* V atom occupying an Cu site in amorphous Cu50Ta50, mean over sites: PBEsol on r2SCAN geometries (remark: the same calculation in r2SCAN missed its lab check; a learned potential made the glass; only 1 site gave a value; sites were chosen for an easy hop of the host's atom) ΔQ relative to Cu self-diffusion (ΔE_m − E_b, vacancy mechanism, E_b > 0 for attraction) 0.04 eV